Relaxed structures from a DFT study of HI adsorbed on Ir(111) precovered with 5.8 I per nm²

They can include metastable forms and reference structures, such as a clean host or a free molecule. Learned potentials proposed many of the starting structures, and made any amorphous part.

A slab (HI7Ir96), relaxed in rev-vdW-DF2 with the first 64 atoms held:
104
Lattice="10.9144 0 0 -5.4572 9.4522 0 0 0 27.5" pbc="T T F"
Ir 1.364 0.788 6
Ir 4.093 0.788 6
Ir 6.822 0.788 6
Ir 9.55 0.788 6
Ir 0 3.151 6
Ir 2.729 3.151 6
Ir 5.457 3.151 6
Ir 8.186 3.151 6
Ir -1.364 5.514 6
Ir 1.364 5.514 6
Ir 4.093 5.514 6
Ir 6.822 5.514 6
Ir -2.729 7.877 6
Ir 0 7.877 6
Ir 2.729 7.877 6
Ir 5.457 7.877 6
Ir 0 0 8.228
Ir 2.729 0 8.228
Ir 5.457 0 8.228
Ir 8.186 0 8.228
Ir -1.364 2.363 8.228
Ir 1.364 2.363 8.228
Ir 4.093 2.363 8.228
Ir 6.822 2.363 8.228
Ir -2.729 4.726 8.228
Ir 0 4.726 8.228
Ir 2.729 4.726 8.228
Ir 5.457 4.726 8.228
Ir -4.093 7.089 8.228
Ir -1.364 7.089 8.228
Ir 1.364 7.089 8.228
Ir 4.093 7.089 8.228
Ir 0 1.575 10.456
Ir 2.729 1.575 10.456
Ir 5.457 1.575 10.456
Ir 8.186 1.575 10.456
Ir -1.364 3.938 10.456
Ir 1.364 3.938 10.456
Ir 4.093 3.938 10.456
Ir 6.822 3.938 10.456
Ir -2.729 6.301 10.456
Ir 0 6.301 10.456
Ir 2.729 6.301 10.456
Ir 5.457 6.301 10.456
Ir -4.093 8.665 10.456
Ir -1.364 8.665 10.456
Ir 1.364 8.665 10.456
Ir 4.093 8.665 10.456
Ir 1.364 0.788 12.684
Ir 4.093 0.788 12.684
Ir 6.822 0.788 12.684
Ir 9.55 0.788 12.684
Ir 0 3.151 12.684
Ir 2.729 3.151 12.684
Ir 5.457 3.151 12.684
Ir 8.186 3.151 12.684
Ir -1.364 5.514 12.684
Ir 1.364 5.514 12.684
Ir 4.093 5.514 12.684
Ir 6.822 5.514 12.684
Ir -2.729 7.877 12.684
Ir 0 7.877 12.684
Ir 2.729 7.877 12.684
Ir 5.457 7.877 12.684
Ir -0.002 0.008 14.919
Ir 8.193 0 14.878
Ir -1.359 2.37 14.947
Ir 1.369 2.356 14.93
Ir 4.1 2.371 14.895
Ir 6.819 2.356 14.934
Ir 0.009 4.714 14.89
Ir 2.734 4.728 14.876
Ir 5.463 4.73 14.942
Ir 8.183 4.712 14.911
Ir -4.078 7.077 14.91
Ir -1.358 7.098 14.9
Ir 1.369 7.084 14.919
Ir 4.104 7.093 14.908
Ir -2.746 9.447 14.903
Ir 0.006 9.449 14.891
Ir 2.707 1.573 17.074
Ir 5.467 1.581 17.068
Ir 8.194 1.574 17.099
Ir -1.348 3.914 17.09
Ir 1.38 3.93 17.07
Ir 4.105 3.941 17.088
Ir -2.721 6.3 17.068
Ir 0.036 6.32 17.065
Ir 2.739 6.305 17.085
Ir 5.479 6.301 17.107
Ir -1.361 8.639 17.075
Ir 1.36 8.648 17.08
Ir -4.084 8.651 17.099
Ir 4.083 8.677 17.066
Ir 0.016 1.581 17.206
Ir 6.825 3.917 17.177
I 4.055 0.725 19.326
I -1.188 5.616 19.33
I 2.767 4.805 19.361
I 2.568 9.388 19.357
I 6.04 7.445 19.545
I 0.164 1.805 19.881
I 6.718 3.655 19.895
H 6.492 5.372 20.125

A slab (HI7Ir96), relaxed in rev-vdW-DF2 with the first 64 atoms held:
104
Lattice="10.9144 0 0 -5.4572 9.4522 0 0 0 27.5" pbc="T T F"
Ir 1.364 0.788 6
Ir 4.093 0.788 6
Ir 6.822 0.788 6
Ir 9.55 0.788 6
Ir 0 3.151 6
Ir 2.729 3.151 6
Ir 5.457 3.151 6
Ir 8.186 3.151 6
Ir -1.364 5.514 6
Ir 1.364 5.514 6
Ir 4.093 5.514 6
Ir 6.822 5.514 6
Ir -2.729 7.877 6
Ir 0 7.877 6
Ir 2.729 7.877 6
Ir 5.457 7.877 6
Ir 0 0 8.228
Ir 2.729 0 8.228
Ir 5.457 0 8.228
Ir 8.186 0 8.228
Ir -1.364 2.363 8.228
Ir 1.364 2.363 8.228
Ir 4.093 2.363 8.228
Ir 6.822 2.363 8.228
Ir -2.729 4.726 8.228
Ir 0 4.726 8.228
Ir 2.729 4.726 8.228
Ir 5.457 4.726 8.228
Ir -4.093 7.089 8.228
Ir -1.364 7.089 8.228
Ir 1.364 7.089 8.228
Ir 4.093 7.089 8.228
Ir 0 1.575 10.456
Ir 2.729 1.575 10.456
Ir 5.457 1.575 10.456
Ir 8.186 1.575 10.456
Ir -1.364 3.938 10.456
Ir 1.364 3.938 10.456
Ir 4.093 3.938 10.456
Ir 6.822 3.938 10.456
Ir -2.729 6.301 10.456
Ir 0 6.301 10.456
Ir 2.729 6.301 10.456
Ir 5.457 6.301 10.456
Ir -4.093 8.665 10.456
Ir -1.364 8.665 10.456
Ir 1.364 8.665 10.456
Ir 4.093 8.665 10.456
Ir 1.364 0.788 12.684
Ir 4.093 0.788 12.684
Ir 6.822 0.788 12.684
Ir 9.55 0.788 12.684
Ir 0 3.151 12.684
Ir 2.729 3.151 12.684
Ir 5.457 3.151 12.684
Ir 8.186 3.151 12.684
Ir -1.364 5.514 12.684
Ir 1.364 5.514 12.684
Ir 4.093 5.514 12.684
Ir 6.822 5.514 12.684
Ir -2.729 7.877 12.684
Ir 0 7.877 12.684
Ir 2.729 7.877 12.684
Ir 5.457 7.877 12.684
Ir 2.736 0.001 14.901
Ir 6.833 2.343 14.921
Ir -1.364 2.362 14.896
Ir 1.365 2.362 14.925
Ir 4.099 2.367 14.882
Ir -2.724 4.727 14.917
Ir 0.008 4.725 14.883
Ir 2.738 4.724 14.917
Ir 5.453 4.72 14.903
Ir -1.349 7.084 14.9
Ir 1.375 7.091 14.947
Ir 4.092 7.098 14.914
Ir 6.813 7.071 14.905
Ir -5.445 9.443 14.907
Ir 0 9.443 14.936
Ir 2.72 9.444 14.915
Ir 0.04 1.575 17.081
Ir 2.729 1.567 17.101
Ir 5.482 1.567 17.095
Ir 8.17 1.591 17.087
Ir -1.366 3.936 17.087
Ir 1.375 3.925 17.093
Ir 4.112 3.911 17.076
Ir 6.848 3.931 17.12
Ir -2.737 6.264 17.078
Ir 0.02 6.291 17.085
Ir 2.751 6.308 17.113
Ir 5.469 6.284 17.102
Ir -4.103 8.667 17.075
Ir -1.344 8.657 17.078
Ir 4.105 8.654 17.078
Ir 1.355 8.656 17.199
H 7.018 3.942 18.818
I 9.603 0.916 19.305
I 4.089 2.295 19.33
I -0.006 4.697 19.341
I -2.81 7.821 19.312
I 4.145 6.272 19.458
I 1.09 8.613 19.865
I 7.078 3.995 20.913

A slab (HI7Ir96), relaxed in rev-vdW-DF2 with the first 64 atoms held:
104
Lattice="10.9144 0 0 -5.4572 9.4522 0 0 0 27.5" pbc="T T F"
Ir 1.364 0.788 6
Ir 4.093 0.788 6
Ir 6.822 0.788 6
Ir 9.55 0.788 6
Ir 0 3.151 6
Ir 2.729 3.151 6
Ir 5.457 3.151 6
Ir 8.186 3.151 6
Ir -1.364 5.514 6
Ir 1.364 5.514 6
Ir 4.093 5.514 6
Ir 6.822 5.514 6
Ir -2.729 7.877 6
Ir 0 7.877 6
Ir 2.729 7.877 6
Ir 5.457 7.877 6
Ir 0 0 8.228
Ir 2.729 0 8.228
Ir 5.457 0 8.228
Ir 8.186 0 8.228
Ir -1.364 2.363 8.228
Ir 1.364 2.363 8.228
Ir 4.093 2.363 8.228
Ir 6.822 2.363 8.228
Ir -2.729 4.726 8.228
Ir 0 4.726 8.228
Ir 2.729 4.726 8.228
Ir 5.457 4.726 8.228
Ir -4.093 7.089 8.228
Ir -1.364 7.089 8.228
Ir 1.364 7.089 8.228
Ir 4.093 7.089 8.228
Ir 0 1.575 10.456
Ir 2.729 1.575 10.456
Ir 5.457 1.575 10.456
Ir 8.186 1.575 10.456
Ir -1.364 3.938 10.456
Ir 1.364 3.938 10.456
Ir 4.093 3.938 10.456
Ir 6.822 3.938 10.456
Ir -2.729 6.301 10.456
Ir 0 6.301 10.456
Ir 2.729 6.301 10.456
Ir 5.457 6.301 10.456
Ir -4.093 8.665 10.456
Ir -1.364 8.665 10.456
Ir 1.364 8.665 10.456
Ir 4.093 8.665 10.456
Ir 1.364 0.788 12.684
Ir 4.093 0.788 12.684
Ir 6.822 0.788 12.684
Ir 9.55 0.788 12.684
Ir 0 3.151 12.684
Ir 2.729 3.151 12.684
Ir 5.457 3.151 12.684
Ir 8.186 3.151 12.684
Ir -1.364 5.514 12.684
Ir 1.364 5.514 12.684
Ir 4.093 5.514 12.684
Ir 6.822 5.514 12.684
Ir -2.729 7.877 12.684
Ir 0 7.877 12.684
Ir 2.729 7.877 12.684
Ir 5.457 7.877 12.684
Ir 5.456 0.013 14.916
Ir -1.353 2.361 14.911
Ir 1.369 2.353 14.878
Ir 4.09 2.361 14.893
Ir 6.83 2.36 14.898
Ir 0.017 4.72 14.89
Ir 2.741 4.729 14.934
Ir 5.453 4.745 14.911
Ir 8.181 4.716 14.901
Ir -4.077 7.084 14.913
Ir -1.359 7.093 14.901
Ir 1.352 7.079 14.917
Ir 4.086 7.098 14.938
Ir -5.448 9.444 14.91
Ir -2.717 9.442 14.948
Ir 2.735 9.447 14.885
Ir 0.024 1.576 17.075
Ir 2.749 1.558 17.091
Ir 5.465 1.557 17.067
Ir 8.184 1.582 17.078
Ir -1.356 3.896 17.06
Ir 1.385 3.929 17.076
Ir 6.844 3.948 17.076
Ir 4.087 3.966 17.085
Ir -2.722 6.293 17.066
Ir 0.023 6.29 17.073
Ir 5.468 6.31 17.115
Ir -4.067 8.649 17.109
Ir 1.365 8.662 17.055
Ir 4.064 8.68 17.09
Ir 2.716 6.31 17.188
Ir -1.326 8.664 17.177
I 5.495 3.234 19.337
I -1.378 5.236 19.343
I 1.434 2.311 19.366
I 8.651 0.517 19.473
I 6.23 7.461 19.488
I -0.797 8.762 19.847
I 2.438 6.301 19.909
H 1.036 7.368 20.017

A slab (HI7Ir96), relaxed in rev-vdW-DF2 with the first 64 atoms held:
104
Lattice="10.9144 0 0 -5.4572 9.4522 0 0 0 27.5" pbc="T T F"
Ir 1.364 0.788 6
Ir 4.093 0.788 6
Ir 6.822 0.788 6
Ir 9.55 0.788 6
Ir 0 3.151 6
Ir 2.729 3.151 6
Ir 5.457 3.151 6
Ir 8.186 3.151 6
Ir -1.364 5.514 6
Ir 1.364 5.514 6
Ir 4.093 5.514 6
Ir 6.822 5.514 6
Ir -2.729 7.877 6
Ir 0 7.877 6
Ir 2.729 7.877 6
Ir 5.457 7.877 6
Ir 0 0 8.228
Ir 2.729 0 8.228
Ir 5.457 0 8.228
Ir 8.186 0 8.228
Ir -1.364 2.363 8.228
Ir 1.364 2.363 8.228
Ir 4.093 2.363 8.228
Ir 6.822 2.363 8.228
Ir -2.729 4.726 8.228
Ir 0 4.726 8.228
Ir 2.729 4.726 8.228
Ir 5.457 4.726 8.228
Ir -4.093 7.089 8.228
Ir -1.364 7.089 8.228
Ir 1.364 7.089 8.228
Ir 4.093 7.089 8.228
Ir 0 1.575 10.456
Ir 2.729 1.575 10.456
Ir 5.457 1.575 10.456
Ir 8.186 1.575 10.456
Ir -1.364 3.938 10.456
Ir 1.364 3.938 10.456
Ir 4.093 3.938 10.456
Ir 6.822 3.938 10.456
Ir -2.729 6.301 10.456
Ir 0 6.301 10.456
Ir 2.729 6.301 10.456
Ir 5.457 6.301 10.456
Ir -4.093 8.665 10.456
Ir -1.364 8.665 10.456
Ir 1.364 8.665 10.456
Ir 4.093 8.665 10.456
Ir 1.364 0.788 12.684
Ir 4.093 0.788 12.684
Ir 6.822 0.788 12.684
Ir 9.55 0.788 12.684
Ir 0 3.151 12.684
Ir 2.729 3.151 12.684
Ir 5.457 3.151 12.684
Ir 8.186 3.151 12.684
Ir -1.364 5.514 12.684
Ir 1.364 5.514 12.684
Ir 4.093 5.514 12.684
Ir 6.822 5.514 12.684
Ir -2.729 7.877 12.684
Ir 0 7.877 12.684
Ir 2.729 7.877 12.684
Ir 5.457 7.877 12.684
Ir 2.734 0.004 14.897
Ir 8.19 0 14.891
Ir -1.362 2.364 14.901
Ir 1.35 2.356 14.936
Ir 4.09 2.365 14.879
Ir 6.819 2.361 14.907
Ir -2.721 4.726 14.926
Ir 0.009 4.724 14.883
Ir 2.736 4.721 14.915
Ir 5.469 4.713 14.931
Ir -1.346 7.085 14.901
Ir 1.378 7.097 14.946
Ir 4.093 7.081 14.885
Ir 6.817 7.073 14.9
Ir -5.444 9.443 14.912
Ir 0.002 9.447 14.93
Ir 8.186 1.574 17.049
Ir 4.1 8.664 17.049
Ir 2.713 1.559 17.086
Ir 5.47 1.569 17.077
Ir -1.353 3.93 17.081
Ir 1.37 3.926 17.085
Ir 4.104 3.914 17.076
Ir -2.724 6.272 17.07
Ir 0.02 6.305 17.091
Ir 2.75 6.311 17.102
Ir 5.473 6.295 17.088
Ir -4.105 8.669 17.066
Ir -1.331 8.662 17.083
Ir -0.019 1.549 17.159
Ir 6.85 3.924 17.165
Ir 1.387 8.683 17.182
I 3.938 2.344 19.337
I -2.719 7.856 19.321
I 0.181 4.838 19.363
I 4.174 6.467 19.436
I -0.426 1.11 19.809
I 7.216 3.814 19.813
I 1.408 8.968 19.882
H 8.481 0.283 19.986

A slab (HI7Ir96), relaxed in rev-vdW-DF2 with the first 64 atoms held:
104
Lattice="10.9144 0 0 -5.4572 9.4522 0 0 0 27.5" pbc="T T F"
Ir 1.364 0.788 6
Ir 4.093 0.788 6
Ir 6.822 0.788 6
Ir 9.55 0.788 6
Ir 0 3.151 6
Ir 2.729 3.151 6
Ir 5.457 3.151 6
Ir 8.186 3.151 6
Ir -1.364 5.514 6
Ir 1.364 5.514 6
Ir 4.093 5.514 6
Ir 6.822 5.514 6
Ir -2.729 7.877 6
Ir 0 7.877 6
Ir 2.729 7.877 6
Ir 5.457 7.877 6
Ir 0 0 8.228
Ir 2.729 0 8.228
Ir 5.457 0 8.228
Ir 8.186 0 8.228
Ir -1.364 2.363 8.228
Ir 1.364 2.363 8.228
Ir 4.093 2.363 8.228
Ir 6.822 2.363 8.228
Ir -2.729 4.726 8.228
Ir 0 4.726 8.228
Ir 2.729 4.726 8.228
Ir 5.457 4.726 8.228
Ir -4.093 7.089 8.228
Ir -1.364 7.089 8.228
Ir 1.364 7.089 8.228
Ir 4.093 7.089 8.228
Ir 0 1.575 10.456
Ir 2.729 1.575 10.456
Ir 5.457 1.575 10.456
Ir 8.186 1.575 10.456
Ir -1.364 3.938 10.456
Ir 1.364 3.938 10.456
Ir 4.093 3.938 10.456
Ir 6.822 3.938 10.456
Ir -2.729 6.301 10.456
Ir 0 6.301 10.456
Ir 2.729 6.301 10.456
Ir 5.457 6.301 10.456
Ir -4.093 8.665 10.456
Ir -1.364 8.665 10.456
Ir 1.364 8.665 10.456
Ir 4.093 8.665 10.456
Ir 1.364 0.788 12.684
Ir 4.093 0.788 12.684
Ir 6.822 0.788 12.684
Ir 9.55 0.788 12.684
Ir 0 3.151 12.684
Ir 2.729 3.151 12.684
Ir 5.457 3.151 12.684
Ir 8.186 3.151 12.684
Ir -1.364 5.514 12.684
Ir 1.364 5.514 12.684
Ir 4.093 5.514 12.684
Ir 6.822 5.514 12.684
Ir -2.729 7.877 12.684
Ir 0 7.877 12.684
Ir 2.729 7.877 12.684
Ir 5.457 7.877 12.684
Ir 5.46 0.007 14.928
Ir -1.36 2.358 14.878
Ir 1.364 2.364 14.915
Ir 4.095 2.358 14.892
Ir 6.835 2.353 14.897
Ir -2.729 4.724 14.928
Ir -0.004 4.725 14.891
Ir 2.743 4.718 14.9
Ir 5.47 4.745 14.903
Ir -4.077 7.086 14.926
Ir -1.351 7.082 14.942
Ir 1.362 7.097 14.909
Ir 4.083 7.084 14.91
Ir -5.448 9.442 14.907
Ir -2.728 9.444 14.878
Ir 2.734 9.442 14.947
Ir 0.019 1.567 17.079
Ir 2.736 1.587 17.081
Ir 5.474 1.562 17.075
Ir 8.203 1.563 17.085
Ir -1.361 3.93 17.078
Ir 1.382 3.9 17.065
Ir 4.088 3.946 17.066
Ir 6.846 3.959 17.074
Ir -0.013 6.301 17.086
Ir 2.741 6.295 17.071
Ir 5.457 6.301 17.102
Ir 4.1 8.645 17.109
Ir -4.061 8.666 17.071
Ir -1.35 8.657 17.096
Ir -2.71 6.284 17.201
Ir 1.363 8.672 17.171
I 5.434 3.221 19.327
I 1.381 5.304 19.332
I 2.756 0.172 19.355
I -1.304 2.283 19.36
I 4.81 7.582 19.546
I -2.575 6.049 19.876
I 1.176 8.89 19.888
H 2.771 8.236 20.137
